Simulation summary

* monoclinic HfO2(001) after amination to coverages of 3.8 nm⁻² bridging NH2 and 3.8 nm⁻² bridging OH, reaction [C6H6N]* + MoO2Cl2 → Cl* + [C6H6N]MoO2Cl at a full inhibitor layer of aniline (bound by aniline + NH2* → C6H6N* + NH3; 3.8 per nm²), lateral cell area 1.06 nm², under 10 Pa of gas: transition-state theory on rev-vdW-DF2//r2SCAN+rVV10 (remark: not checked against measurements; an unconfirmed saddle; the slab has a lower form; with estimated vibrations) log10 of the site-normalised net rate (s⁻¹) at 250 °C, parallel reactions not considered -8.9, log10 of the site-normalised net rate (s⁻¹) at 400 °C, parallel reactions not considered -7.1, log10 of the site-normalised net rate (s⁻¹) at 550 °C, parallel reactions not considered -5.9